Calculated properties

| compound | functional | remark | nearest-neighbor Cu distance at the lowest-energy site [Å] | adatom z coordinate at its ground-state site, with the clean surface's topmost atom at z = 0 [Å] | Bader charge at the preferred adsorption site [e] | abs(μ_spin) on the adatom (Hirshfeld, lowest site) [μ_B] |
|---|---|---|---|---|---|---|
| Os/Cu(110) (single adatom) | r2SCAN+rVV10 | the adatom is metastable, as it's lower once it enters or rearranges the surface | 2.41 | 1.14 | -0.25 | 2.19 |